First-principles data

Sr10Fe10O27 [Pmm2] / hybrid DFT (HSE06) / calculated band gap 0.00 eV
MgPb4Se5 [R-3m, No. 166] / hybrid DFT (HSE06) / calculated band gap 0.65 eV
LiTlTc2O8 [C2/m] / hybrid DFT (HSE06) / calculated band gap 3.76 eV
GaBi6O12 [R-3, No. 148] / hybrid DFT (HSE06) / calculated band gap 0.00 eV
K3(SeO4)F [I4/mcm] / hybrid DFT (HSE06) / calculated band gap 6.21 eV
RaIn2O4 [P21/m] / DFT (r2SCAN) / calculated band gap 2.50 eV
NpMg2NaO6 [R3, No. 146] / DFT (r2SCAN) / calculated band gap 1.40 eV
Cr2MnGeSe6 [R3, No. 146] / hybrid DFT (HSE06) / calculated band gap 0.81 eV
KAmN4H8 [C2/c, No. 15] / DFT (r2SCAN) / calculated band gap 0.40 eV
Y2CBi [P6_3/mmc, No. 194] / DFT (r2SCAN) / calculated band gap 0.00 eV
Co3InSnS2 [R-3m] / hybrid DFT (HSE06) / calculated band gap 0.72 eV
SnNi6Fe [P-6m2, No. 187] / hybrid DFT (HSE06) / calculated band gap 0.00 eV
RbAgMnSe2 [Cmme] / hybrid DFT (HSE06) / calculated band gap 2.69 eV
Y2GeTe [R-3m] / hybrid DFT (HSE06) / calculated band gap 0.00 eV
CuLaO3 [P2_1/c, No. 14] / hybrid DFT (HSE06) / calculated band gap 2.68 eV
NiCe2SiI2 [P3m1, No. 156] / hybrid DFT (HSE06) / calculated band gap 0.40 eV
SnMg2Ca8 [Immm, No. 71] / DFT (r2SCAN) / calculated band gap 0.00 eV
ZrCrSr2O6 [I4/m, No. 87] / hybrid DFT (HSE06) / calculated band gap 1.95 eV
YAsS4 [P-1] / hybrid DFT (HSE06) / calculated band gap 2.38 eV
TaMgCa2O6 [P2_1/c, No. 14] / hybrid DFT (HSE06) / calculated band gap 0.28 eV
ULa2Ba3P6 [C2/m, No. 12] / r2SCAN+rVV10 / calculated band gap 0.75 eV
HoB4 (holmium tetraboride) [P4/mbm, No. 127] / DFT (r2SCAN) (remark: 4f levels left out) / calculated band gap 0.00 eV
RaCl2 (radium dichloride) [Fm-3m, No. 225] / r2SCAN+rVV10 / calculated band gap 5.69 eV
Ca3Rb4Cl10 [I4/mmm, No. 139] / r2SCAN+rVV10 / calculated band gap 5.62 eV